Calculated properties

Crystal, Symmetry, Case, Theory, Computed band gap [eV]
Zr6CuSn, Pm-3, -, OFR2, 0.00
Mg8SeTe7, Pmm2, "+4.5% uniaxial strain along [010], other dimensions held", DFT (r2SCAN), 2.57
AuLa₂LiO₂S₂, "P4̄m2, #115", -, evGW0@r2SCAN, 2.79
Cd₅PRu₆, "Immm, #71", P = 10 GPa, PBEsol+DMFT, 0.00